Calculated properties

At the r2SCAN0 level, Rb$_{2}$GeF$_{2}$Cl$_{4}$ (space group C2/m, no. 12) shows a computed direct band gap of 5.868 eV. At the GW (G0W0 from r2SCAN) level, double perovskite Sr2AlTaO6 (space group Fm-3m) shows a computed band gap of 5.70 eV. At the optB86b-vdW level, Ga$_{3}$AlNAs$_{3}$ (space group Pm, no. 6) (+0.5% isotropic strain within the (001) plane) shows a ΔE vs. the undeformed cell of 0.464 meV/atom and a mean in-plane normal stress in the tension-positive convention of 0.836 GPa. At the LDA level, Hf$_{3}$C$_{2}$N (space group P$\bar{3}$m1, no. 164) shows a ΔE$_{f}$ of -1.48 eV atom⁻¹. According to r2SCAN, KSmTe$_{2}$ (space group R$\bar{3}$m, no. 166) has a mean atomic volume of 37.9 A^3/atom. According to EAM (force field), Ti$_{3}$Au (space group P4/mmm, no. 123) (remark: doubtful: it relaxed to a cell whose proportions differ from the given one's by over 8%; without LO-TO splitting) has a highest phonon wavenumber at q = 0 (without LO–TO splitting) of 257 1/cm. According to PBEsol, SiO2 (space group P6322) (+2.25% shear strain between [11-20] and [1-100]) has a ΔE vs. the undeformed cell of 1.013 meV/atom and a shearing stress of 0.969 GPa. According to BLYP, KAgTiF$_{6}$ (space group P312, no. 149) (remark: without LO-TO splitting) has a highest phonon wavenumber at q = 0 (without LO–TO splitting) of 557 1/cm.